compound  symmetry  functional  result
tetragonal MoSi$_{4}$W  P4/nmm  PBEsol+DMFT  calculated band gap 0.00 eV
Al8PAs6Sb  R3m  DFT-PBEsol  conduction-band effective mass 0.33 m₀
monoclinic InN$_{4}$Sc$_{2}$Y  P2/m  SG4  min. optical phonon freq. at Γ (imag. as negative) 115.6 cm-1
orthorhombic La$_{2}$OS$_{2}$  Ibam  DFT-r2SCAN  average high-frequency dielectric constant 5.838; polarization-averaged long-wavelength refractive index 2.416